Computed values

Compound, Symmetry, Case, Functional, Remark, Result
amorphous SiO2 with 4.1 OH per nm², -, "bis(cyclopentadienyl)cobalt adsorbed on a full inhibitor layer of (dimethylamino)trimethylsilane (bound by SiMe3(NMe2) + H* → SiC3H9* + C2H7N; 2.8 per nm²), 1.45 nm² cell", r2SCAN+rVV10, not checked against measurements; one patch of a glass that a learned potential made; the slab has a lower form, "adsorption energy for molecular (undissociated) adsorption, negative if favorable -0.52 eV"
Pd2Si2Y, "I4/mmm, No. 139", -, r2SCAN + spin-orbit coupling, not checked against measurements, dimensionless electron–phonon coupling λ_el-ph 0.383; electron–phonon transport coupling parameter λ_tr for current along a 0.437; transport EPC constant λ_tr (c axis) 0.383; logarithmically averaged phonon energy ħω_log 16.9 meV
"bare NiSi(010), in the setting Pnma, whose b is the shortest axis", -, "C atom (bonded to 3 H and N; one of 6 alike) of intact adsorbed SiH(NMe2)3, coverage 0.89 per nm²", r2SCAN ΔSCF on r2SCAN+rVV10 geometries, "its lab check passed, but had no case like this; the thin slab distorts; the surface is metastable, as it has a lower form; at best metastable, as a reacted form is lower; the hole is probably overscreened in this small cell; a charge-transfer final state, so the main line may lie higher", "binding energy of the C 1s photoemission line (zero at the Fermi level, calibrated using one measured line) 286.69 eV"
an isolated pair of neutral Mo and Cs atoms, -, "lowest electronic state found, relative to the separate atoms", scalar-relativistic ωB97M-V, not checked against measurements, interaction energy at a separation of 1.4 Å 56.71 eV; interaction energy at a separation of 1.5 Å 38.17 eV; interaction energy at a separation of 1.6 Å 25.52 eV; interaction energy at a separation of 1.8 Å 11.31 eV; interaction energy at a separation of 2 Å 4.985 eV; interaction energy at a separation of 2.2 Å 2.341 eV
gas-phase reaction Al(CH2CHCH2)(CH3)2 → AlH(CH3)2 + CH2CCH2, -, -, r2SCAN-D4//PBE0-D3(BJ), "the same calculation in ωB97M-V missed its lab check on main-group barriers; the saddle lies below the separated products; a bond opens before this saddle, over an unknown barrier", ΔH‡ at 298 K for one step 172.9 kJ/mol
coherently strained Ti film on bare cubic TaN(100), -, 3 monolayers, r2SCAN+rVV10, "includes a change of the substrate itself; a soft, vacancy-free slab, unlike the real crystal; the slab's layers can slide, which moves energies by 0.2 eV", "work function, φ 3.73 eV; minimum first-layer–substrate N distance 2.19 Å; unsigned Hirshfeld spin moment per atom in the outermost layer 0.60 Bohr magnetons; top-layer d-band centroid relative to the Fermi energy 1.11 eV"
TiF2 on a C54 TiSi2(131) surface terminated by both Si and Ti atoms (indexed with a < b < c), -, -, rev-vdW-DF2, -, nearest-neighbour Ti_ads–Si_surf distance 2.50 Å; shortest bond from adsorbate Ti to surface Ti 2.85 Å; nearest-neighbour F_ads–Ti_surf distance 2.03 Å; d_max(Ti-F) within the adsorbate 1.96 Å
H/Si(110), -, "reaction GeCl2(g) + H* → GeHCl2* (insertion in a surface bond) at a surface Si atom, surface cell area 1.25 nm²", transition-state theory on ωB97M-V//r2SCAN+rVV10 with a CCSD(T) cluster correction, not checked against measurements, "lg(r/s⁻¹) per free surface site, gas → TS, 1 Torr, 400 °C -5.9; lg(r/s⁻¹) per free surface site, gas → TS, 1 Torr, 600 °C -4.1; lg(r/s⁻¹) per free surface site, gas → TS, 1 Torr, 800 °C -3.0; lg(r/s⁻¹) per free surface site, gas → TS, 1 Torr, 1000 °C -2.2; base-10 logarithm of the rate constant (s⁻¹) at 400 °C, with the adsorbed state as the initial state 2.3; base-10 logarithm of the rate constant (s⁻¹) at 600 °C, with the adsorbed state as the initial state 4.6"
Ge(110) surface with all other sites capped by H, -, "band of the bend of GeH bonded to three Ge (2 modes per cell) at the reacting site before the step SiH4(g) → SiH3* + H* (at two bonded surface atoms (bare Ge and bare Ge)), 1.4 nm² supercell", r2SCAN+rVV10, -, intensity-weighted ⟨ν̃_harm⟩ 578 cm-1; harmonic frequency of the deuterated isotopologue (D replacing H) 412 cm-1
gas-phase dissociation PH(SiH3)⁺ (rearranged) → P(SiH3)⁺ (rearranged) + H, -, -, ωB97M-V//ωB97X-D3(BJ), not checked against measurements, E_diss at 0 K 3.53 eV
gas-phase dissociative ionization e⁻ + CH3C≡CH → C2H + CH3⁺ + 2 e⁻, -, parent molecule: propyne, ωB97M-V//ωB97X-D3(BJ), -, thermochemical reaction threshold ΔE(0 K) 15.32 eV
a-Si3N4 with 4.3 NH2/nm² and 4.3 NH/nm², -, "F atom (in C5HF6O2, which has no bond to the surface; bonded to C; one of 6 alike) of reacted hexafluoroacetylacetone (enol) (split into C5HF6O2 (with no bond to the surface) and H (on N)), adsorbate coverage of 0.86 per nm²", PBEsol ΔSCF on r2SCAN+rVV10 geometries, "not checked against measurements; one small patch, and a learned potential made the glass; the surface is metastable, as it has a lower form; other products may be lower", "ΔE_B(F 1s) vs. Hhfac(g) (F bound to C, 1.35 Å from its heavy neighbor) -2.29 eV"